First-principles data

When AgTe2 (Pa-3) is calculated with r²SCAN+rVV10, the ε2^inter(3 eV) is 6.1 and the ε2^inter(5 eV) is 8.1.